Computed values

Calculations on Cs2AgCl5 (space group I4mm) with r²SCAN+rVV10 shifted to the HSE06 gap yield a theoretical absorption onset energy minus bandgap of 0.23 eV, a photon energy hν at the 10 per micron onset of direct absorption of 1.32 eV and a η_max of an ideal 0.5 μm thick solar cell (direct transitions only) of 24.5 %. Calculations on ZnNiTi2 (space group P4/mmm, no. 123) with r²SCAN yield an average QTAIM atomic volume of Ti of 11.1 Å³, an average QTAIM atomic volume of Ni of 17.3 Å³ and an average QTAIM atomic volume of Zn of 18.2 Å³. With r²SCAN+U, we obtain for tavorite lithium iron fluorosulfate a magnitude of e²qQ/h at the S site of 1.98 MHz, a position of the highest-frequency peak in the sulfur NQR spectrum of 0.994 MHz, an electric field gradient (EFG) V_zz at fluorine nuclei of 6.27 ×10²¹ V/m² and a F quadrupolar asymmetry parameter η_Q of 0.95. Calculations on Au4Cu15Ge (space group P4/mmm, no. 123) with r²SCAN yield an ε_1 at 633 nm of -12 and an imaginary part of the dielectric function at 633 nm of 10. Calculations on NpRhAlO6 (space group P42nm, no. 102) with r²SCAN+U yield a mean atoms-in-molecules (AIM) charge on Al of 2.60 e, a mean atoms-in-molecules (AIM) charge on Rh of 1.50 e, a mean atoms-in-molecules (AIM) charge on Np of 2.85 e and a mean atoms-in-molecules (AIM) charge on O of -1.16 e. With r²SCAN, we obtain for CrTi3(PO4)6 (space group R3) an electric field gradient (EFG) V_zz at chromium nuclei of 0.37 ×10²¹ V/m², a Cr quadrupolar asymmetry parameter η_Q of 0.00, a magnitude of e²qQ/h at the Cr site of 1.33 MHz and a position of the highest-frequency peak in the chromium NQR spectrum of 0.667 MHz. With r²SCAN, we obtain for LaY2Ge4 (space group Immm) a bare Drude plasma energy of 3.12 eV, a lowest principal unscreened plasma frequency of 2.08 eV, a lowest plasmon excitation energy of 14.44 eV, a solar energy absorption of an opaque layer of 47 %, a daylight transmission at 10 nm thickness of 33 % and a spectral width of the indefinite-permittivity range of 0.00 eV. With r²SCAN, we obtain for TiB (space group Cmcm) a bulk modulus of 216 GPa. Calculations on Sc2CaTe4 (space group Cmcm, no. 63) with r²SCAN+rVV10 yield an average QTAIM atomic volume of Ca of 15.1 Å³, an average QTAIM atomic volume of Sc of 11.8 Å³ and an average QTAIM atomic volume of Te of 42.1 Å³. Calculations on AuCrSnSe3 (space group Cmcm) with r²SCAN yield a plasma frequency of 1.38 eV, an rms Fermi velocity ⟨v_F²⟩^(1/2) of 2.71 ×10⁵ m/s, a bulk resistivity × electron mean free path of 76.9 ×10⁻¹⁶ Ω m², a minimum plasma frequency of 0.87 eV, an ω_p,max of 2.00 eV and a resistivity scaling figure of merit ρλ for the best axis of 41.7 ×10⁻¹⁶ Ω m². With r²SCAN+rVV10, we obtain for C13H16FNO (space group P21, no. 4) a per-atom electron population of the occupied N(2p) states of 3.8, a VBM-referenced center of mass of the occupied N 2p partial DOS of -4.76 eV, a per-atom electron population of the occupied F(2p) states of 5.3 and a VBM-referenced center of mass of the occupied F 2p partial DOS of -5.74 eV. Calculations on C16H14 (space group C2/c) with r²SCAN+rVV10 yield a per-atom electron population of the occupied C(2p) states of 3.0, a VBM-referenced center of mass of the occupied C 2p partial DOS of -4.03 eV, a per-atom electron population of the occupied H(1s) states of 0.7 and a VBM-referenced center of mass of the occupied H 1s partial DOS of -5.81 eV. Calculations on GaAg3Mg2 (space group Cmmm, no. 65) with r²SCAN yield a CIELAB lightness L* of 87, a CIELAB a* (+ red, − green) of 2, a CIELAB b* (+ yellow, − blue) of -1 and a CIELAB chroma C* of 2. With r²SCAN+rVV10, we obtain for K4Sc3PaTe8 (space group R-3m) an abs(m_spin) on Pa (SOC) of 1.12 μ_B and a total spin magnetization with SOC of 0.08 μB per formula unit. Calculations on GaAuSr (space group Imm2, no. 44) with r²SCAN yield a shortest Au–Ga distance of 2.68 Å, a shortest Sr–Ga distance of 3.20 Å and a shortest Sr–Au distance of 3.23 Å. Calculations on Mn2MgNaO4 (space group P-1, no. 2) with r²SCAN+U yield an effective mass of holes in a direction inclined at 4° to [101] of 0.74 m0 and a hole effective mass at 8° from the normal to the ac plane of 8.8 m0.